{"compound": "ScAsS", "space_group": "P4/nmm", "method": "DFT-r2SCAN", "ρ_calc [g/cc]": 4.62, "decomposition energy ΔEd (compound minus competing phases) [meV per atom]": 59, "cohesive energy [eV atom⁻¹]": 4.80, "DOS at the Fermi level [per eV per atom]": 0.08}